Simulation summary

With r²SCAN, we obtain for WRhPt (Imm2) an optical absorption per unit volume of a small spherical particle in water between 400 and 700 nm of 7.1 μm²/μm³ and an optical absorption per unit volume of a small spherical particle in water between 700 and 1350 nm of 3.3 μm²/μm³.